## magnesium germanium arsenide (MgGeAs2) (I-42d, #122)
WC results
mh* (harmonic average over directions): 0.112 m_e

## C7H7BrO4 (P-1, #2)
r2SCAN+D4 results
remark: doubtful
mh* (harmonic average over directions): 4.470 m_e

## CaCdAs (C2/m)
r2SCAN results
mh* (harmonic average over directions): 0.581 m_e
G_VRH: 26.21 GPa
VRH Young's modulus: 66.82 GPa
polycrystalline Poisson's ratio ν (Hill average): 0.275
polycrystalline longitudinal sound velocity: 4.154 km s⁻¹

## Na2SiSe3 (Cmc21)
PBEsol results
mh* (harmonic average over directions): 0.984 m_e

## TlInB2O6 (R-3, #148), -2% (11-20) biaxial strain
PBEsol results
mh* (harmonic average over directions): 1.311 m_e
strain energy per atom: 6.653 meV atom⁻¹
mean biaxial stress (tension positive): -4.733 GPa

## LaAuO2 (Pnnm, #58), +1.5% (010) biaxial strain
HSE06 results
remark: doubtful
mh* (harmonic average over directions): 0.728 m_e

## XeF2 (I4/mmm)
r2SCAN+rVV10 results
mh* (harmonic average over directions): 1.859 m_e

## ordered Hg0.25Cd0.75S (R3m, #160)
PBEsol results
mh* (harmonic average over directions): 0.173 m_e
G_VRH: 17.10 GPa
VRH Young's modulus: 46.93 GPa
elastic modulus C11: 90.48 GPa
elastic modulus C12: 49.95 GPa

## KHg2PSe4 (I222, #23)
WC results
mh* (harmonic average over directions): 0.329 m_e

## P2S2Se (R-3m)
LDA results
remark: doubtful: the gap is so narrow that the bands may be inverted
mh* (harmonic average over directions): 0.229 m_e

## C16H8O3 (P2_12_12_1, #19)
r2SCAN+D3(BJ) results
remark: doubtful
mh* (harmonic average over directions): 5.997 m_e

## ordered CuI0.75Cl0.25 (P-43m, #215), -1.5% (001) biaxial strain, out-of-plane dimension fixed
GLLB-SC results
mh* (harmonic average over directions): 0.465 m_e

## BaMgAg2Nb2O8 (P-3, #147)
r2SCAN results
remark: doubtful
mh* (harmonic average over directions): 2.972 m_e

## cadmium aluminate (CdAl2O4) (P2_1/m, #11), +2% (001) biaxial strain
LDA results
remark: doubtful
mh* (harmonic average over directions): 2.005 m_e

## C10H4F2O2S (Pnma, #62), at 3 gigapascals
r2SCAN+rVV10 results
mh* (harmonic average over directions): 3.990 m_e

## Pb2ScBiO6 (R-3, #148), +1.5% axial strain in the [0001] direction
r2SCAN results
remark: doubtful
mh* (harmonic average over directions): 1.615 m_e